Computed values

r2SCAN ΔSCF on r2SCAN+rVV10 geometries predicts that an O atom (bonded to H and C) of intact adsorbed HCOOH on adsorbate-free Co(0001) (coverage 1.19 × 10¹⁴ cm⁻²) (remark: not checked against measurements) has an O 1s core-electron binding energy shift (ΔCEBE) from the O with bonded neighbours H and C in HCOOH vapour, once the pre-adsorption work function is added to the surface value of -2.41 eV, an initial-state part of the O 1s shift (relative to O bonded to H and C in gaseous HCOOH, after adding the adsorbate-free surface's work function) of 0.98 eV and a final-state (screening) part of the O 1s shift (relative to O bonded to H and C in gaseous HCOOH, after adding the adsorbate-free surface's work function) of -3.39 eV.
HSE06 on r2SCAN geometries gives an H that isn't a hydroxyl's at an O vacancy holding one H (charge 0; with one electron trapped on metals) in low-density amorphous InGaZnO4 (4.75 g/cm³) (remark: not checked against measurements; a learned potential made the glass; such forms are almost never the stable ones; some sites may ionize in a larger cell) a ¹H hyperfine Fermi contact term (12-site average) of 26 MHz, a ¹H isotropic hyperfine coupling a_iso (lowest of 12 sites) of 2 MHz, a maximum isotropic ¹H hyperfine coupling constant over 12 sites of 103 MHz, a 1σ(A_iso) for ¹H over 12 sites of 34 MHz, an isotropic ¹H hyperfine coupling (mean over the 4 sites where it's bonded to 1 Ga and 1 Zn) of 9 MHz and an isotropic ¹H hyperfine coupling (mean over the 4 sites where it's bonded to 1 In and 1 Ga) of 30 MHz.
r²SCAN predicts that interstitial H in amorphous In-Ga-Zn oxide (In:Ga:Zn = 2:3:1) (charge -1, with H bonded to Ga at 1.70 Å, Zn at 1.77 Å, and 2.57 Å from the nearest O) (remark: a learned potential made the glass; this method's wavenumbers just missed their lab check) has a largest harmonic wavenumber of the hydrogen vibrations of 1578 cm⁻¹ and a net charge on H by Bader partitioning of -0.48 e.
r2SCAN molecular dynamics predicts that the recoil ejection of HfF from the surface of initially bare monoclinic HfO2(-111), then modified (O replaced by 2 F: 5.3 per nm²) (kick along the outward normal to the group HfF as a whole, which has 3 Hf-O and 4 Hf-F bonds to the surface and whose Hf lies 1.86 Å below the highest atom, 1.31 nm² cell at 0 K, one trajectory after a recoil of 20.54 eV) (remark: may be off, as the trajectory didn't conserve energy well) has an outward z-displacement of HfF at time 113.55 fs of 3.51 Å, an outward z-displacement of HfF at time 142.77 fs of 4.04 Å, an outward z-displacement of HfF at time 171.8 fs of 4.54 Å, an outward z-displacement of HfF at time 198.38 fs of 5.01 Å and an outward z-displacement of HfF at time 234.59 fs of 5.54 Å.
r2SCAN+rVV10//rev-vdW-DF2 predicts that the elementary step *H2O + *I → *HI + *OH on the Si-terminated (011) surface of IrSi (b < a < c setting) (remark: the same calculation in rev-vdW-DF2 missed its lab check; a lower minimum lies just before the saddle; probably too high; no saddle, and the path may rise further; the top lies below the separated reactants or products) has a maximum energy along the proposed reaction path, relative to the separately adsorbed reactants of 0.58 eV.
r2SCAN+rVV10 predicts that the reaction In (adatom) + Si (top layer) → In (top layer) + Si (adatom) (incorporation of an adatom) on clean silicon (001) 2×1 surface under an equibiaxial in-plane strain of −3.0% (lateral cell area of 2.22 nm²) (remark: includes a rearrangement of the surface) has an average bond length between the In adatom and the host atoms of 2.71 Å.
RPBE at r2SCAN's lattice gives H in an interstitial position (H_i) in rutile SnO2 (P4_2/mnm) (charge +1, Cs symmetry, local vibrational mode: the highest of 3, mainly a stretch of O-H) (remark: rough, as the stretch pulls hard on its neighbours) a ν_harm of 3110 cm⁻¹.
r²SCAN predicts that one Cl atom replacing one O atom in amorphous In-Ga-Zn oxide (In:Ga:Zn atomic ratio 2:1:2) (O site originally coordinated by Zn (2.01 Å) and three In (2.08, 2.19 and 2.24 Å)) (remark: a learned potential made the glass; not checked against measurements; one site in one model; the ion has left its site, so it's more like an interstitial near a neutral vacancy) has an E_CBM - E(−/+) of -0.70 eV.